Within ωB97M-V/SMD//B3LYP-D4, the aqueous cleavage of the Si-Sb bond of SiH2(OH)-SbH2 (a cluster model of antimony-doped silicon) by HF with H3O⁺ (3 further explicit waters, etchant at 1 mol/L, its parts already together, associative path) (remark: this method missed its lab check) is found to have a Gibbs energy barrier at 25 °C (largest rise from the reactants or any minimum reached first) of 71.2 kJ/mol and a log10 of the Eyring rate per bond in s⁻¹ (25 °C, 1 mol/L of preassociated etchant) of 0.3.